Computed values

Zr<sub>4</sub>S<sub>6</sub>TeSe, freestanding sheet / DFT-PBEsol / mixing enthalpy ΔH<sub>mix</sub> with respect to Zr<sub>2</sub>S<sub>3</sub>Se and Zr<sub>2</sub>S<sub>3</sub>Te in the same 2D structure: 1.841 meV/atom